When NiCoHfMg [F-43m] is calculated with DFT-r2SCAN, the absorption of a small sphere in water (400 to 700 nm) is 17 μm²/μm³ and the absorption of a small sphere in water (700 to 1350 nm) is 6.2 μm²/μm³.
When RuFe2Ta [P4mm] is calculated with DFT-r2SCAN, the unscreened plasma energy of free electrons is 2.68 eV, the least unscreened plasma energy over polarisations is 2.59 eV, the lowest plasmon is 15.80 eV, the sunlight absorbed by an opaque piece is 40 %, the daylight through a 10 nm film is 14 % and the width of hyperbolic range is 0.00 eV.
When PdNi3Co [P21/m] is calculated with DFT-r2SCAN, the volume is 11.6 Å³/atom.
We ran r2SCAN+rVV10 on NiTiSnSe3 [P21/m] and found that its quadrupole coupling size (Ti) is 12.0 MHz, its highest NQR line (Ti) is 2.56 MHz, its field gradient Vzz (Sn) is -12.8 ×10²¹ V/m² and its field gradient's asymmetry (Sn) is 0.77.